DFT results

FeB in Pnma, spins 90° spiral by LDA → calculated electronic band gap 0.00 eV; vs measured: FeB (Pnma): band gap 0 eV (a metal, no gap)
SrFe2Se6 in P-31m, at 1 GPa by MS0 → volume per atom 23.2 Å3/atom
VCrO2 in R-3m, spins up-up-down by WC → maximum local spin moment 2.352 μB, E − E(FM start) -226.2 meV per Cr atom
MgY in Pm-3m, on the lattice of MgLa by HSE12+SOC → compression modulus 26 GPa; vs measured: unstrained MgY (Pm-3m): bulk modulus 42 GPa (Voigt average from measured stiffnesses)
Hf$_{2}$NbMo$_{3}$ in R-3m by r²SCAN → c$_{33}$ 289.6 GPa, c$_{44}$ 61.18 GPa, Hill-averaged Poisson ratio 0.341, speed of sound (longitudinal, polycrystalline) 5.036 km/s, shear sound speed (polycrystalline) 2.477 km/s, Debye temperature from elastic constants 313.8 K
CrPdP in P-62m, 120° magnetically ordered state by HSE06 (remark: doubtful) → E − E(FM start) 338.5 meV per Cr atom
Ta$_{4}$ReTe$_{10}$ in Cm by r2SCAN+rVV10 → ⟨d⟩ from the Te site to its 3 NNs 2.772 Å
SrCu3InS4 in Ama2 by HSE06 → calculated electronic band gap 1.93 eV
ZnHg$_{4}$Se$_{2}$Te$_{3}$ in I-4m2, +1% equibiaxial strain in (001) by SOGGA → volume per atom 30.7 Å3/atom
SnS$_{2}$ in Fd-3m by PBEsol → volume per atom 23.1 Å3/atom
NbB in Pnma by PET-OMat-S (machine-learned potential) → isotropic shear modulus μ (Hill approximation) 189.3 GPa, E$_{VRH}$ 457.6 GPa, Hill-averaged Poisson ratio 0.209, speed of sound (longitudinal, polycrystalline) 8.315 km/s, shear sound speed (polycrystalline) 5.045 km/s, Debye temperature from elastic constants 733.6 K; vs measured: NbB (Cmcm): Debye temperature 566 K (calorimetric, traces of Nb3B2, low-temperature specific heat)
Ge2SnS2Te in P3m1 by PET-MAD-S 1.6 (machine-learned potential) (remark: without LO-TO splitting) → top zone-centre optical mode 263 1/cm
CrB-type VB by optB88-vdW → electronic density of states near the Fermi level (within about 0.2 eV) 0.312 states/eV per atom, mean magnitude of the group velocity on the Fermi surface 3.917 10⁵ m/s
SrCd2YTe4 in Imma, Imma order with 62% unlike pairs by MACE-MPA-0 (machine-learned potential) → volume per atom 32.0 Å3/atom
Pb$_{3}$SeO$_{6}$ in R-3 by DD-r2SCANH → calculated electronic band gap 3.09 eV
Ru3Ge in P63/mmc by vdW-DF-cx (remark: doubtful: it includes the strain energy of another functional's geometry) → heat of formation 0.13 eV atom⁻¹
Pb$_{2}$TiBiSe$_{6}$ in R-3, -1% equibiaxial strain in (0001) by SevenNet-l3i5 (machine-learned potential) → E$_{strained}$ − E$_{unstrained}$ 0.609 meV per atom, mean biaxial stress (tension positive) -0.349 GPa
CrCo$_{2}$ in Cmcm, +2% equibiaxial strain in (001) by optB86b-vdW → electronic density of states near the Fermi level (within about 0.2 eV) 1.176 states/eV per atom
LiSc$_{2}$BiO$_{6}$ in R3, R3 atomic arrangement with 100% mixed pairs by PBE0 → calculated electronic band gap 4.47 eV
ilmenite-type CaSnO$_{3}$, applied [0001]–[1-100] shear of +0.75% by HSE06 → conduction-band effective mass 0.38 m_0
FeZnZr$_{2}$O$_{6}$ in R3 by PET-OMat-S (machine-learned potential) → volume per atom 12.2 Å3/atom
La$_{4}$TiTeSe$_{2}$ in I4/mmm by SevenNet-0 (machine-learned potential) → isotropic shear modulus μ (Hill approximation) 13.32 GPa, E$_{VRH}$ 36.53 GPa, c$_{11}$ 103.8 GPa, c$_{12}$ 21.43 GPa, c$_{13}$ 19.06 GPa, c$_{33}$ 99.43 GPa
C2N2Te3 in Pnma, +2.4% biaxial strain in the (100) plane by rev-vdW-DF2 → conduction-band effective mass 0.61 m_0
HfPdCuIn in F-43m by HSE06 → volume per atom 16.9 Å3/atom